Mg7Nb18O36 in P-3m1 was studied in r2SCAN, where its mean surface energy of the equilibrium morphology equals 0.74 J m-2, its area fraction of the dominant facet family in the Wulff shape equals 64 %, its flatness of the equilibrium crystal shape equals 4.13, its Wulff shape elongation equals 1, its sphericity of the Wulff shape equals 0.68 and its ΔE_f (5 nm particle) equals -2.562 eV atom⁻¹.
Within r2SCAN, Ge7 Pd16 Zr6 in Fm3̄m is found to have a V/N of 16.2 Å³/atom.
A (130) slab of C1 P1 V3 in Cmcm was studied in r2SCAN, where its E_vac − E_F equals 4.33 eV.
Ge2 O6 Ti1 in P321 was studied in HSE06, where its V/N equals 9.4 Å³/atom.
Mg34 Si1 Te36 in Pm was studied in r2SCAN+rVV10, where its V/N equals 33.4 Å³/atom.
Within r2SCAN, a (101) slab of La1 Sn1 in Cmcm is found to have an E_vac − E_F of 3.43 eV.
Within r2SCAN, a (101) slab of Co1 Sb1 Se1 in Pmn2₁ (remark: on the Sb side of (101), next to Co and Sb) is found to have a ΔE‡_diss from H₂(g) (r²SCAN) of 0.73 eV, a dissociation barrier of adsorbed H₂ (r2SCAN) of 0.97 eV, a r²SCAN transition state energy for dissociative chemisorption of H₂ of 0.73 eV and a dissociative chemisorption energy of H₂ with fragments on neighbouring sites at the r²SCAN level of 0.19 eV.
The (10-12) surface of LaPd5 in P6/mmm was studied in r2SCAN, where its E_vac − E_F equals 4.13 eV.
Within r2SCAN+rVV10, Ba8 S3 Sb2 Te2 in C2/m is found to have a V/N of 40.7 Å³/atom.
Within r2SCAN, HgMo3Te3 in P63/m is found to have an elastic shear modulus of 10 GPa and an elastic modulus (E) of 25 GPa.
The (210) surface of KNaSnS3 in Pnma was studied in r2SCAN, where its surface energy σ equals 0.33 J m-2.
N8 Ni3 S8 Zr8 in R3̄m was studied in r2SCAN, where its mass density equals 5.26 g/cm3, its cohesion energy equals 6.00 eV atom⁻¹ and its density of states at the Fermi level equals 0.275 per eV per atom.
Within r2SCAN, As2 Cs1 Ru4 Ti2 in I4/mmm is found to have a formation energy of -0.51 eV atom⁻¹.
Within r2SCAN+rVV10, a (120) slab of As1 Ga1 Pt8 in P4/m is found to have an E_vac − E_F of 5.34 eV.
Within r2SCAN, Sc2Se2S in C2/m is found to have a calculated direct gap E_g^dir of 1.78 eV.
O14 V2 W3 in Pmmn was studied in DD-r2SCANH with spin-orbit coupling, where its DD-r²SCANH direct–fundamental gap difference E_g,dir − E_g equals 0.27 eV.